Calculated properties

According to dielectric-dependent r2SCAN hybrid on r2SCAN geometries, the Frank partial at the edge of an interstitial-type faulted loop in GaP (F-43m) (Burgers vector 1/3⟨111⟩, line along ⟨110⟩, fault plane (111), lowest core structure found, dipole array with cores 19 Å apart) (remark: not checked against measurements; the cell has little or no gap, so it may not be converged; a split core, whose energy depends on the cell) has a total energy per unit length of dislocation line, E_core + E_el + E_SF, Ga/P core average of 1.130 eV/Å.
At the dielectric-dependent r2SCAN hybrid on r2SCAN geometries level, the screw-oriented perfect dislocation in Ge (Fd-3m) (Burgers vector 1/2⟨110⟩, line along ⟨110⟩, lowest core structure found, dipole array with cores 20 Å apart) (remark: not checked against measurements; the cell has little or no gap, so it may not be converged; a split core, whose energy depends on the cell; the lowest core is split in two, so its energy depends on the cell) shows a dislocation line energy (core + elastic) of 0.763 eV/Å.
At the dielectric-dependent r2SCAN hybrid on r2SCAN geometries level, the perfect screw dislocation in GaSb (F-43m) (Burgers vector 1/2⟨110⟩, line along ⟨110⟩, lowest core structure found, dipole array with cores 21 Å apart) (remark: not checked against measurements; a split core, whose energy depends on the cell; the lowest core is split in two, so its energy depends on the cell) shows a dislocation line energy (core + elastic) of 0.618 eV/Å.
According to dielectric-dependent r2SCAN hybrid on r2SCAN geometries, the screw-oriented perfect dislocation in BAs (F-43m) (Burgers vector 1/2⟨110⟩, line along ⟨110⟩, core structure: glide set, reconstructed with a double period, dipole array with cores 17 Å apart) (remark: not checked against measurements) has a dislocation line energy (core + elastic) of 1.511 eV/Å.
At the HSE06 on r2SCAN geometries level, the 90° Shockley partial dislocation in SiC (F-43m) (Burgers vector 1/6⟨112⟩, line along ⟨110⟩, glide plane (111), core structure: glide set, with the double-period reconstruction, dipole array with cores 15 Å apart) (remark: not checked against measurements) shows a total energy per unit length of dislocation line, E_core + E_el + E_SF, C/Si core average of 1.314 eV/Å.
According to dielectric-dependent r2SCAN hybrid on r2SCAN geometries, the screw-oriented perfect dislocation in ZnSe (F-43m) (Burgers vector 1/2⟨110⟩, line along ⟨110⟩, core structure: shuffle set, in the middle of a six-membered ring, dipole array with cores 20 Å apart) (remark: not checked against measurements) has a dislocation line energy (core + elastic) of 0.569 eV/Å.
According to HSE06 on r2SCAN geometries, the screw-oriented perfect dislocation in AlSb (F-43m) (Burgers vector 1/2⟨110⟩, line along ⟨110⟩, lowest core structure found, dipole array with cores 21 Å apart) (remark: not checked against measurements; a split core, whose energy depends on the cell; the lowest core is split in two, so its energy depends on the cell) has a dislocation line energy (core + elastic) of 0.619 eV/Å.
At the HSE06 on r2SCAN geometries level, the Frank partial at the edge of an interstitial-type faulted loop in InAs (F-43m) (Burgers vector 1/3⟨111⟩, line along ⟨110⟩, fault plane (111), lowest core structure found, dipole array with cores 22 Å apart) (remark: not checked against measurements; the cell has little or no gap, so it may not be converged) shows a total energy per unit length of dislocation line, E_core + E_el + E_SF, As/In core average of 0.800 eV/Å.
According to HSE06 on r2SCAN geometries, the Frank partial of interstitial type in AlP (F-43m) (Burgers vector 1/3⟨111⟩, line along ⟨110⟩, fault plane (111), lowest core structure found, dipole array with cores 19 Å apart) (remark: not checked against measurements) has a total energy per unit length of dislocation line, E_core + E_el + E_SF, Al/P core average of 1.188 eV/Å.
According to dielectric-dependent r2SCAN hybrid on r2SCAN geometries, the screw-oriented perfect dislocation in Si (Fd-3m) (Burgers vector 1/2⟨110⟩, line along ⟨110⟩, lowest core structure found, dipole array with cores 19 Å apart) (remark: not checked against measurements; a split core, whose energy depends on the cell; the lowest core is split in two, so its energy depends on the cell) has a dislocation line energy (core + elastic) of 0.872 eV/Å.
At the HSE06 on r2SCAN geometries level, the Frank partial at the edge of an interstitial-type faulted loop in GaAs (F-43m) (Burgers vector 1/3⟨111⟩, line along ⟨110⟩, fault plane (111), core structure: 5/7 ring, with every atom fourfold, dipole array with cores 20 Å apart) (remark: not checked against measurements; the cell has little or no gap, so it may not be converged) shows a total energy per unit length of dislocation line, E_core + E_el + E_SF, As/Ga core average of 1.077 eV/Å.
At the HSE06 on r2SCAN geometries level, the Frank–Shockley partial dislocation in ZnO (P63mc) (Burgers vector 1/6⟨2-203⟩, line along ⟨11-20⟩, fault plane (0001), lowest core structure found, dipole array with cores 13 Å apart) (remark: not checked against measurements) shows a total energy per unit length of dislocation line, E_core + E_el + E_SF, O/Zn core average of 1.226 eV/Å.